DFT results

Crystal & Space group & Case & Method & Remark & Result \\
\hline
trigonal Mn-Fe-Co-Ni compound MnFeCo$_4$Ni$_2$ & P3m1, no. 156 & biaxial ε$_∥$ = +2%, (0001) plane & DFT (PBEsol) & - & magnetic moment per atom 1.09 Bohr magnetons per atom \\
hexagonal scandium gallium aluminum oxide (ScGa$_2$AlO$_6$) & P$\bar{6}$m2, no. 187 & - & r2SCAN+rVV10 & - & electron band mass 0.30 mₑ \\
monoclinic cadmium manganese sulfide (CdMnS$_2$) & Cm, no. 8 & - & PBE+U & - & maximum local spin moment 4.550 μB \\
rhombohedral SnBaPCl & R3m, no. 160 & - & PW91 & - & volume 32.9 Å^3/atom \\
tetragonal Sn$_2$CSi$_5$ & P$\bar{4}$2m, no. 111 & - & SevenNet-0 (machine-learned potential) & - & E$_{form}$ 0.27 eV per atom \\
orthorhombic hafnium titanium niobium nitride (HfTiNb$_2$N$_4$) & Pmm2, no. 25 & - & MACE-MPA-0 (machine-learned potential) & - & E$_{form}$ -1.41 eV per atom \\
orthorhombic Li$_2$HSeCl & Imma, no. 74 & - & DFT (PBEsol) & doubtful & unit cell dimension b 10.71 angstrom; c lattice constant 5.719 angstrom \\
rhombohedral ordered NiS$_{0.5}$Se$_{0.5}$ & R$\bar{3}$m, no. 166 & - & DFT (PBE) & - & D$_{calc}$ 6.633 g/cm3; average nearest-neighbor distance 2.383 angstrom; length of lattice vector a 3.448 angstrom; c lattice constant 16.66 angstrom; first-shell ⟨d⟩ at the Ni site 2.575 angstrom \\